DFT results

When Re replacing Hf in m-HfO2 (spin state with total moment 0 μB for defect charge -3 and 1 μB for defect charge -4, metastable form of the defect at charge -3) is calculated with DD-r2SCAN (remark: one charge is never the lowest (negative U); a lower electronic state was found; such values missed their lab check), the luminescence band width at 0 K for capture of an electron by the defect with charge -3 is 0.51 eV.
When the S–Ni complex (S_Si–Ni_i) in diamond cubic Si (N↑ − N↓ equivalent to 0 μB at q = +2 and 1 μB at q = +1) is calculated with DD-r2SCAN (remark: such values missed their lab check), the luminescence band width at 0 K for capture of an electron by the defect with charge +2 is 0.08 eV and the 0 K emission peak width (FWHM) for capture of a VBM hole by the +1 charge state is 0.11 eV.
When B on C's site in 4H-SiC (P63mc) (on the quasi-cubic site of C, net spin 1 μB at charge 0 and 0 μB at charge -1) is calculated with HISS (remark: such values missed their lab check), the luminescence band width at 0 K for capture of an electron by the defect with charge 0 is 0.49 eV.
We ran DD-r2SCAN on the F–vacancy complex (F_N–Vac_Ga) in wurtzite GaN (P63mc) (N↑ − N↓ equivalent to 1 μB at q = +2 and 2 μB at q = +1) (remark: the spin is unsure; may be a broken-symmetry spin state; such values missed their lab check) and found that its luminescence band width at 0 K for capture of an electron by the defect with charge +2 is 0.32 eV.
When the Ga–H complex (Ga_Si–H_i) in α-quartz SiO2 (spin state with total moment 1 μB for defect charge -1 and 0 μB for defect charge -2, metastable form of the defect at charge -2) is calculated with DFT (r2SCAN) (remark: it has rearranged away from the named sites; one charge is never the lowest (negative U); the pair isn't bound at some charges; such values missed their lab check), the 0 K emission peak width (FWHM) for capture of a VBM hole by the -2 charge state is 0.61 eV.
When Pd on Si's site in beta-Si3N4 (P63/m) (net spin 2 μB at charge 0 and 3 μB at charge -1) is calculated with DD-r2SCAN (remark: the spin is unsure; such values missed their lab check), the luminescence band width at 0 K for capture of an electron by the defect with charge 0 is 0.53 eV and the 0 K emission peak width (FWHM) for capture of a VBM hole by the -1 charge state is 0.46 eV.